Computed values

Calculations on LaIrGe2 (Cmcm) with r2SCAN yield a net magnetic moment of 0.00 μB per atom.
With r2SCAN, we obtain for RbTaO3 (C2/m) a net magnetic moment of 0.00 μB per atom.
Calculations on Zr₅TiO₂ (Pmm2) with PBEsol yield a formation energy of -1.46 eV per atom.
Calculations on CoRh (P63/mmc) with PBEsol yield a largest atomic moment of 1.80 μB, a magnetisation of 0.00 T, a size of the spin polarisation at Fermi level of 0.0 % and a lead of parallel spins over the best other order of -21 meV per magnetic atom.
Calculations on Rb2AgBrF8 (Immm) with r2SCAN yield a net magnetic moment of 0.00 μB per atom.
With r2SCAN+U, we obtain for Li2FeCl5 (C2/c) a net magnetic moment of 0.00 μB per atom.
Calculations on PbSiN₂ (Pna2₁) with r2SCAN yield an electronic permittivity by r2SCAN of 7.94.
With r2SCAN+U, we obtain for Na3Fe2O5 (P21) a density of 3.09 g/cm³.
Calculations on manganese monofluoride (MnF) (Cmcm) with r2SCAN+U yield a density of 3.97 g/cm³, an energy above competing phases of 425 meV/atom and a states at Fermi level of 0.03 per eV per atom.
With r2SCAN, we obtain for Sc2O2Se (P63/mmc) a formation energy of -3.23 eV per atom.
Calculations on KCuNiO₃ (C2/c) with r2SCAN yield a volume of 13.7 Å³ per atom.
Calculations on ScWC₂ (I4₁/amd) with PBE yield a net magnetic moment of 0.00 μB per atom.